Calculated properties

## Ba3Pd2PtMn3Ga3 [Cm]
HSE results
remark: doubtful: it includes the strain energy of another functional's geometry
mixing enthalpy with respect to R3m BaPdMnGa and R3m BaPtMnGa: 0.411 meV/atom

## monoclinic ZnMoF6 [No. 12], two-dimensional crystal, 1 layer
r2SCAN+rVV10 results
ΔEf: -2.56 eV/atom